Computed values

DFT (r2SCAN) run on Si3O4F4 [No. 19] finished: net magnetization = 0.00 μB/atom
hybrid DFT (HSE06) run on chromous sulfide [No. 15] finished: calculated E_g = 1.60 eV